1. Zn16TcP7N24 (space group Pm): r²SCANh ΔH_f -0.50 eV/atom
2. K2BaOTe (space group Imma), I on Te's site: the study of a defect (r²SCAN, against HSE06's band edges) ΔE_f of the defect at midgap under optimal growth conditions for its formation -0.30 eV
3. Ca7Zn16GeSb16 (space group Cm, #8): hybrid DFT (HSE06) magnetic moment per atom 0.00 Bohr magnetons per atom
4. IrCu (space group P6_3/mmc, #194): DFT (r2SCAN) (remark: the magnetic order is undecided) maximum local magnetic moment 0.17 μ_B, J_s 0.07 T, abs((N_↑ − N_↓)/(N_↑ + N_↓)) at E_F 49 %, E(lowest non-FM order) − E(FM) 2 meV per magnetic atom
5. Rh2TaVO8 (space group Imm2, #44): r²SCAN+rVV10 bulk modulus K 254 GPa
6. (1 1 2)-oriented ZrMnFe surface (space group Imma, #74): DFT (r2SCAN) specific surface energy 2.13 J/m2
7. CsBiTe2 (space group P6_3/mmc, #194): r²SCAN+rVV10 magnetic moment per atom 0.00 Bohr magnetons per atom
8. Li2LuYTe4 (space group P2/m), (101) surface: r²SCAN+rVV10 (remark: may be polar) specific surface energy 0.57 J/m2
9. Rb2Si2O5 (space group Ibam): hybrid DFT (HSE06) calculated band gap E_g 5.89 eV
10. K2Mg2AsP (space group Pmma, #51): hybrid DFT (HSE06) calculated band gap E_g 2.19 eV
11. Zr3Ga2Ge3Te (space group Pmmn): DFT (r2SCAN) calculated density 7.19 g/cc, cohesive energy (E_coh) 4.74 eV/atom, Fermi-level density of states 0.398 per eV per atom
12. K4W4O13 (space group Cmcm), (010) surface: RPBE (remark: on (010), next to O) dissociative adsorption barrier of gas-phase H2 (RPBE) 2.66 eV, RPBE transition-state energy for H2 dissociation 2.66 eV
13. Pt3Ge (space group Imma, #74): DFT (r2SCAN) magnetic moment per atom 0.00 Bohr magnetons per atom
14. Na2Ba4C12H7 (space group P-6m2, #187): r²SCAN+rVV10 bulk modulus K 77 GPa
15. CsIr4Al3Sb (space group P4/nmm): r²SCAN+rVV10 volume 18.7 Å^3/atom
16. Nb31CrGe15B (space group Cm, #8): DFT (r2SCAN) calculated density 8.31 g/cc, E_hull (compound itself excluded from the hull) 40 meV/atom, cohesive energy (E_coh) 6.05 eV/atom, Fermi-level density of states 0.38 per eV per atom
17. La4C9 (space group R3c): DFT (r2SCAN) calculated density 5.40 g/cc, E_hull (compound itself excluded from the hull) 13 meV/atom, cohesive energy (E_coh) 6.77 eV/atom
18. Zr16Co2As17 (space group P-3m1, #164): DFT (r2SCAN) calculated band gap E_g 0.00 eV
19. Ca5B3N6 (space group Im-3m, #229): r²SCAN+rVV10 magnetic moment per atom 0.00 Bohr magnetons per atom
20. (0001)-oriented NaBC surface (space group P-6m2, #187): DFT (r2SCAN) specific surface energy 0.83 J/m2
21. GaAlTe2 (space group C2/c): DFT (r2SCAN) volume 33.3 Å^3/atom
22. YScN2 (space group R-3m): r²SCAN+rVV10 volume 12.9 Å^3/atom
23. CaAl2Se4 (space group P-3m1): r²SCAN+rVV10 volume 25.6 Å^3/atom
24. CaLaAlSiN4 (space group P21): hybrid DFT (HSE06) volume 13.6 Å^3/atom